DFT results

* elemental silicon, zinc at a substitutional site (ZnSi), charge 0, spin 1, about C3v symmetry, nucleus: Si with 4 Si at 2.35 to 2.36 Å, 6.01 Å from the atom with the most spin, mean of 3 alike: r2SCAN on HSE06 geometries (remark: the ground state is unsure; sensitive to the k-mesh; the isotropic part lacks core polarization) ²⁹Si isotropic hyperfine coupling constant -4.84 MHz, ²⁹Si anisotropic hyperfine parameter b (with A∥ = a + 2b) -1.63 MHz
* β-trisilicon tetranitride, oxygen-phosphorus pair (ON–PSi), charge -1, spin 1/2, on the N site with 3 Si at a mean 1.73 Å, about C1 symmetry, nucleus: Si with 4 N at 1.72 to 1.74 Å, 2.58 Å from the atom with the most spin: DD-PBE0 on HSE06 geometries (remark: this charge is never the stable one; the isotropic part lacks core polarization) ²⁹Si isotropic hyperfine coupling constant -10.1 MHz, ²⁹Si anisotropic hyperfine parameter b (with A∥ = a + 2b) -2.12 MHz
* 3C-carborundum (F-43m), vacancy-vacancy pair (VC–VSi), 3C polytype, charge 0, spin 1, about C3v symmetry, nucleus: Si with 4 C at 1.88 to 1.89 Å, 4.72 Å from the atom with the most spin, mean of 3 alike: HSE06 (remark: the isotropic part lacks core polarization) ²⁹Si isotropic hyperfine coupling constant 0.86 MHz, ²⁹Si anisotropic hyperfine parameter b (with A∥ = a + 2b) -0.08 MHz